the gas-phase protolysis SiH2Br2 + H2 → SiH3Br + HBr by ωB97X-D3(BJ) → Si–Br bond distance (reacting bond, first reactant) 2.20 Å, Si–Br Mayer bond order in the first reactant (reacting bond) 1.18, Si Hirshfeld charge (first reactant) 0.30 e, reacting H–H bond distance in reactant 2 0.76 Å, Mayer bond order for the H-H bond of the second reactant that undergoes reaction 1.00